DFT results

free pair of neutral argon and hafnium atoms, lowest-energy state found, with respect to the isolated atoms / scalar-relativistic PBE0 (remark: not checked against measurements; lacks spin-orbit coupling, which matters here) / interaction energy (1 Å apart) 141.2 eV / interaction energy (1.1 Å apart) 94.10 eV / interaction energy (1.2 Å apart) 63.07 eV / interaction energy (1.3 Å apart) 43.03 eV / interaction energy (1.4 Å apart) 29.66 eV / interaction energy (1.5 Å apart) 20.55 eV